Simulation summary

crystal  case  theory  remark  Arrhenius E_a for molecular desorption at 250 °C [eV]  log10(k_des/s⁻¹) for molecular desorption at 150 °C  log10(k_des/s⁻¹) for molecular desorption at 250 °C  log10(k_des/s⁻¹) for molecular desorption at 350 °C  log10(k_des/s⁻¹) for molecular desorption at 450 °C
amorphous HfO2 with 6.7×10¹⁴ OH/cm²  Si2H6 adsorbed, 1.19 nm² cell  transition-state theory on optB88-vdW//r2SCAN+rVV10  not checked against measurements; one patch of a glass that a learned potential made  0.57  8.4  9.7  10.6  11.2